Calculations on the reaction Si-N + H2 → Si-H + H-N of one molecule with one Si-N bond in glassy Si<sub>4</sub>O<sub>5</sub>N<sub>2</sub> (at one 1.8 Å bond picked for a low transition state, with the attacked Si bonded to 3 N and 1 O, and the leaving N to 3 Si at angles of 88° and 129° to the bond, before the molecule comes) with r2SCAN+rVV10 (remark: a learned potential made the glass) yield a QTAIM charge of the attacked Si center of 3.09 e and a net Bader charge on the departing N of -2.31 e.
With r2SCAN+rVV10, we obtain for the reaction Si-Si + NH3 → Si-NH2 + H-Si of one molecule with one Si-Si bond in silicon-rich amorphous SiN:H containing 13 at.% hydrogen (modeled as Si<sub>52</sub>N<sub>56</sub>H<sub>16</sub>) (at one 2.34 Å bond picked as typical, with the attacked Si bonded to 3 N and 1 Si, and the leaving Si to 2 N and 2 Si at angles of 98°, 118° and 121° to the bond, before the molecule comes) (remark: the glass is a bond-switching model) a QTAIM charge of the attacked Si center of 2.14 e and a net Bader charge on the departing Si of 1.75 e.
With r2SCAN+rVV10, we obtain for the reaction Si-CH3 + H2S → Si-SH + CH4 of one molecule with one Si-CH3 bond in amorphous hydrogenated silicon carbide (a-SiC:H) containing 42 at.% hydrogen (Si<sub>40</sub>C<sub>44</sub>H<sub>60</sub> model) (at one 1.87 Å bond picked for a low transition state, with the attacked Si bonded to 1 H and 3 C, and the leaving C to 3 H and 1 Si at angles of 107°, 112° and 114° to the bond, before the molecule comes) (remark: the glass is a bond-switching model) a QTAIM charge of the attacked Si center of 2.70 e and a net Bader charge on the departing C of -0.74 e.
Calculations on the reaction Si-O + HCl → Si-Cl + H-O of one molecule with one Si-O bond in amorphous MgSiO3 (at one 1.55 Å bond picked for a low transition state, with the attacked Si bonded to 4 O, and the leaving O to 1 Si and 1 Mg at an angle of 151° to the bond, in the product) with r2SCAN+rVV10 (remark: a learned potential made the glass; other bonds change too; the molecule falls apart with no barrier; the attacked bond doesn't fully break) yield a QTAIM charge of the attacked Si center of 3.21 e, a net Bader charge on the departing O of -1.49 e, a Bader charge q of the Cl from the incoming molecule of -0.80 e and a net atomic charge of the transferred H from Bader analysis of 0.65 e.
Calculations on the reaction Si-O + NH3 → Si-NH2 + H-O of one molecule with one Si-O bond in glassy Hf<sub>2</sub>Si<sub>2</sub>O<sub>5</sub>N<sub>2</sub> (at one 1.6 Å bond picked as typical, with the attacked Si bonded to 2 O and 2 N, and the leaving O to 1 Si and 2 Hf at angles of 94° and 154° to the bond, before the molecule comes) with r2SCAN+rVV10 (remark: a learned potential made the glass) yield a QTAIM charge of the attacked Si center of 3.17 e and a net Bader charge on the departing O of -1.51 e.
Calculations on the reaction Si-Si + H2 → Si-H + H-Si of one molecule with one Si-Si bond in a-SiO_x with x = 1.75 (simulation cell: Si<sub>40</sub>O<sub>70</sub>) (at one 2.35 Å bond picked as typical, with the attacked Si bonded to 3 O and 1 Si, and the leaving Si to 3 O and 1 Si at angles of 105°, 112° and 116° to the bond, in the product) with r2SCAN+rVV10 (remark: the glass is a bond-switching model) yield a QTAIM charge of the attacked Si center of 3.12 e, a net Bader charge on the departing Si of 3.12 e, a QTAIM charge of the molecule's attacking H atom of -0.65 e and a net atomic charge of the transferred H from Bader analysis of -0.67 e.
Calculations on the reaction Si-CH3 + H2S → Si-SH + CH4 of one molecule with one Si-CH3 bond in porous organosilicate glass (SiCOH) with two methyl groups to three Si (modelled as Si27C18O45H54) (at one 1.84 Å bond picked for a low transition state, with the attacked Si bonded to 3 O and 1 C, and the leaving C to 3 H and 1 Si at angles of 111°, 111° and 111° to the bond, with the molecule beside it, before it reacts) with r2SCAN+rVV10 (remark: the glass is a bond-switching model) yield a QTAIM charge of the attacked Si center of 3.16 e, a net Bader charge on the departing C of -0.70 e, a Bader charge q of the S from the incoming molecule of 0.02 e and a net atomic charge of the transferred H from Bader analysis of -0.02 e.